First-principles data

With r²SCAN, we obtain for Ca<sub>3</sub>LaPt<sub>4</sub> (P4/mmm) a mean Bader basin volume (Ca) of 12.7 Å³, a mean Bader basin volume (La) of 19.8 Å³ and a mean Bader basin volume (Pt) of 29.0 Å³.

With r2SCAN+rVV10, we obtain for Ag<sub>3</sub>PtI<sub>2</sub>Br<sub>6</sub> (C2/m) a states at Fermi level with spin-orbit coupling of 0.58 per eV per atom.